{"formula": "NiSi", "sg": "No. 194", "case": "wurtzite input cell", "xc": "DFT (PBE)", "remark": "doubtful: it includes the strain energy of another functional's geometry", "energy of formation [eV per atom]": -0.01, "experiment": "NiSi (Pnma): formation enthalpy -21.41 kcal/mol (298 K)"}
{"formula": "TiWCN", "sg": "No. 160", "xc": "DFT-LDA", "energy of formation [eV per atom]": -1.07}
{"formula": "InGa4Sb5", "sg": "No. 8", "xc": "revPBE", "remark": "doubtful: it includes the strain energy of another functional's geometry", "energy of formation [eV per atom]": -0.16}
{"formula": "Co2Pt2TiGe", "sg": "P-6m2", "xc": "DFT (PBE)", "remark": "doubtful: it includes the strain energy of another functional's geometry", "energy of formation [eV per atom]": -0.26}
{"formula": "Sr2MoVO6", "sg": "No. 123", "xc": "DFT (PBE)", "remark": "doubtful: it includes the strain energy of another functional's geometry", "energy of formation [eV per atom]": -2.54}
{"formula": "Cs2Zn3N2Te", "sg": "P6/mmm", "xc": "PBE+D3(BJ)", "energy of formation [eV per atom]": -0.11}
{"formula": "GeNb3C3Sn", "sg": "No. 25", "xc": "DFT (PBEsol)", "energy of formation [eV per atom]": 0.45}
{"formula": "HfGeO4", "sg": "No. 125", "xc": "DFT-LDA", "remark": "doubtful: it includes the strain energy of another functional's geometry", "energy of formation [eV per atom]": -2.94}
{"formula": "Gd4Rh4Si3", "sg": "No. 15", "xc": "PBE+U", "energy of formation [eV per atom]": -0.96}
{"formula": "Ta2Nb4AsP5", "sg": "Cm", "xc": "r2SCAN meta-GGA", "energy of formation [eV per atom]": -1.01}
{"formula": "Sr2ZrHfO6", "sg": "No. 38", "xc": "vdW-DF", "remark": "doubtful: it includes the strain energy of another functional's geometry", "energy of formation [eV per atom]": -3.56}
{"formula": "HgAl2S4", "sg": "No. 111", "xc": "PET-OMAD-S+D3(BJ) (machine-learned potential)", "energy of formation [eV per atom]": -0.90}
{"formula": "WTi2SnS8", "sg": "No. 12", "xc": "MS2", "remark": "doubtful: it includes the strain energy of another functional's geometry", "energy of formation [eV per atom]": -0.88}
{"formula": "β-quartz SiO2", "xc": "DFT (PBE)", "energy of formation [eV per atom]": -2.68, "experiment": "SiO2 (crII): formation enthalpy -910.7 kJ/mol (298.15 K)"}
{"formula": "Cd2Zn3S3Se2", "sg": "No. 160", "xc": "DFT-LDA", "energy of formation [eV per atom]": -0.72}
{"formula": "PbSi2N4", "sg": "I-42d", "xc": "PET-OMat-S (machine-learned potential)", "energy of formation [eV per atom]": -0.31}